Computed values

PtCu5 (C2/m) (+0.5% uniaxial strain along [001]) was studied in r2SCAN, where its cell volume per atom equals 12.2 Å³/atom.
Within PBEsol, PtCuAl4 (P4/mmm) is found to have a cell volume per atom of 16.6 Å³/atom.
Within PBE, Ga2AlSb3 (P3m1) is found to have a cell volume per atom of 30.1 Å³/atom.
Within PET-OMAD-S+D3(BJ) (machine-learned potential), GaAl2Sb3 (P3m1) (+2.4% (10-10) biaxial strain) is found to have a cell volume per atom of 28.8 Å³/atom.
Within PBEsol, Y2Sc2InGa2N7 (Imm2) is found to have a cell volume per atom of 11.8 Å³/atom.
Within PET-MAD-S 1.6 (machine-learned potential), ordered Sn1.5Ge0.5C (P3m1) (-1.2% (0001) biaxial strain) is found to have a cell volume per atom of 19.2 Å³/atom.
CuAu-ordered Ga0.5Al0.5N (P-4m2) was studied in PBEsol, where its cell volume per atom equals 10.9 Å³/atom.
LiAgClBr (P4/mmm) (+1.2% (100) biaxial strain) was studied in PBE+D3, where its cell volume per atom equals 21.5 Å³/atom.